An O atom (bonded to 2 In and 2 Ga at 1.93 to 2.27 Å) in amorphous In-Ga-Zn oxide (In:Ga:Zn = 3:1:1) (defect-free, quenched sample 1) was studied in LAK on r²SCAN geometries (remark: such values missed their lab check; a learned potential made the glass), where its quadrupole coupling C_Q of ¹⁷O equals 2.44 MHz.